one adsorbed Mn atom on the bare (110) surface of InP, unreacted with the surface | rev-vdW-DF2 (remark: the same calculation in r2SCAN+rVV10 missed its lab check; the intact adatom is only metastable) | binding energy against the free atom (positive if bound): 2.37 eV
tantalum adatom on platinum (111), unreacted with the surface | RPBE (remark: the same calculation in r2SCAN+rVV10 missed its lab check) | binding energy against the free atom (positive if bound): 7.46 eV
single Nb adatom on bare CoSi2(111), ending in a Si-Co-Si trilayer, unreacted with the surface | RPBE (remark: the same calculation in r2SCAN+rVV10 missed its lab check) | binding energy against the free atom (positive if bound): 6.83 eV
Zn/Ru(0001) (single adatom, 1 ML H in fcc hollows), unreacted with the surface | r2SCAN+rVV10 (remark: this method missed its lab check) | binding energy against the free atom (positive if bound): 0.70 eV
zinc adatom on molybdenum (110), unreacted with the surface | PBEsol (remark: the same calculation in r2SCAN+rVV10 missed its lab check) | binding energy against the free atom (positive if bound): 1.82 eV
single Re atom adsorbed on monolayer 1T-HfS2, unreacted with the surface | PBEsol (remark: the same calculation in r2SCAN+rVV10 missed its lab check) | binding energy against the free atom (positive if bound): 5.17 eV
single Mg atom adsorbed on monolayer 1T-SnS2, incl. any reaction with the surface | r2SCAN+rVV10 (remark: this method missed its lab check; it reacts with the surface, and a lower structure may well be missing) | binding energy against the free atom (positive if bound): 2.36 eV
single Ni adatom on α-cristobalite SiO2(101) with 2.4 OSiMe3 and 2.4 OH per nm², unreacted with the surface | HSE06+D3(BJ)//r2SCAN+rVV10 (remark: the same calculation in r2SCAN+rVV10 missed its lab check; may include a change of the surface itself; an atom lies within the surface; rests on an intact structure that is metastable against reacting with the surface) | binding energy against the free atom (positive if bound): 0.88 eV
one adsorbed Sb atom on the bare (100) surface of ZrN, unreacted with the surface | r2SCAN+rVV10 (remark: this method missed its lab check) | binding energy against the free atom (positive if bound): 3.49 eV
isolated Zn adatom on the clean p(2×2) buckled-dimer Si(100) surface, unreacted with the surface | r2SCAN+rVV10 (remark: this method missed its lab check) | binding energy against the free atom (positive if bound): 1.51 eV
a single Sb adatom on Al(111), unreacted with the surface | RPBE (remark: the same calculation in r2SCAN+rVV10 missed its lab check) | binding energy against the free atom (positive if bound): 2.84 eV